Calculated properties

## tetragonal dihafnium silicide (Hf2Si) in I4/mcm, #140, +2.4% biaxial strain in (001), no Poisson relaxation
DFT (PBEsol) results
frequency of the lowest Γ-point optical mode (negative values denote imaginary frequencies): 101.3 cm-1

## orthorhombic In3AlP2As2 in Amm2, #38
HSE06 hybrid DFT results
frequency of the lowest Γ-point optical mode (negative values denote imaginary frequencies): 49.17 cm-1

## tetragonal Ti2Ni in I4/mmm, #139
r2SCAN meta-GGA results
frequency of the lowest Γ-point optical mode (negative values denote imaginary frequencies): 176.4 cm-1

## Ni4Cu3 in R3, on the lattice of Pt4Cu3
SevenNet-0 (machine-learned potential) results
frequency of the lowest Γ-point optical mode (negative values denote imaginary frequencies): 56.16 cm-1